r²SCAN+rVV10 gives K2PdF6 (P-3m1) a magnetic moment of 0.0 μB per atom.

DD-RSH-CAM, with the vacuum from r²SCAN gives the Be7Te5Se2(100) surface (P21) an ionisation energy by DD-RSH-CAM at the most stable face of 5.87 eV and an electron affinity by DD-RSH-CAM of 2.44 eV.

RPBE predicts that the CoRh3P2(001) surface (P-4m2) has an adsorption energy of N by RPBE of -0.27 eV, an adsorption energy of O by RPBE of 0.52 eV and an adsorption energy of N less that of O by RPBE of -0.80 eV.

r²SCAN predicts that B impurity in strained Si(001) under As (ε = +3.5%, Δμ_As = −0.12 eV) has a surface energy of 0.663 J/m², a clearing potential of -0.894 eV, a mean surface stress of 2.03 N/m, a distance to a phase boundary of 0.69 eV and a segregation energy of 0.0120 eV.